First-principles data

formula & space group & case & theory & result \\
\hline
tetragonal Nb$_{2}$HfO$_{6}$ & P4$_{2}$/mnm, #136 & neutral niobium-site vacancy (VNb), 36-atom simulation cell, with respect to the elemental phases & DFT (PBEsol) & defect formation enthalpy ΔH$_{f}$ 2.1 eV \\
PbGe2Si3C3Sn3 & Cm & - & MS2 & average DOS within approximately ±0.4 eV of the Fermi level 0.223 states/eV per atom \\